DFT results

Zn at the Ga position in Cu2GaScO4 [P-3m1] (1 in every 4 substituted) was studied in DFT-PBEsol, where its calculated widest gap near the Fermi level equals 1.584 eV and its calculated gap between filled and empty levels equals 0.000 eV. Within r2SCAN+D3(BJ), HfZr2SnS8 [Cm] is found to have a formation energy of -1.52 eV/atom.